First-principles data

AlBAs<sub>2</sub> (P-4m2, no. 115), Sn<sub>B</sub>, 1 in 8 | AM05 | computed maximum gap around the Fermi energy: 0.398 eV | computed gap between the highest occupied and lowest unoccupied levels: 0.000 eV
Sc<sub>12</sub>Al<sub>4</sub>PO<sub>23</sub> (P1, no. 1) | HSE06 hybrid DFT | lattice parameter a: 8.419 Å | unit-cell parameter b: 8.560 Å | c lattice constant: 8.581 Å
Ba<sub>2</sub>Ag<sub>4</sub>BiAs<sub>3</sub> (P-4m2, no. 115), neutral V<sub>Ag</sub> (site 1 of 3), 30-atom cell | r2SCAN meta-GGA | average outward movement of the atoms coordinating the defect site: 0.033 Å | displacement d<sub>max</sub> of the most displaced host atom: 0.170 Å
WMo (010) (Amm2, no. 38), 6.7 Å film | HSE06 hybrid DFT (remark: doubtful) | DOS within ~0.2 eV of E<sub>F</sub>: 0.691 states/eV per atom